At the r²SCAN level, an isolated Al impurity in Nb₂B₃ (Cmcm) (remark: it replaces Nb) shows an enthalpy of solution at saturation of 0.77 eV and a volume change ΔV of -2.8 Å³ per solute atom.
At the r²SCAN level, an isolated Fe impurity in distrontium rhodate (Sr₂RhO₄) (I4₁/acd) (remark: it replaces Rh) shows an enthalpy of solution at saturation of 0.24 eV, a volume change ΔV of -3.8 Å³ per solute atom and an impurity magnetic moment of -3.5 μB.
According to r²SCAN, an isolated Pt impurity in Cu₃AsS₄ (P-43m) (remark: it replaces As) has an enthalpy of solution at saturation of 0.63 eV and a volume change ΔV of -3.3 Å³ per solute atom.
According to r²SCAN, a dilute Ge solute in YSi2 (P6/mmm) (remark: it replaces Si) has an enthalpy of solution at saturation of 0.25 eV, a volume change ΔV of 4.1 Å³ per solute atom and a strongest impurity–vacancy binding energy (vacancy on a neighbouring site) of 0.36 eV.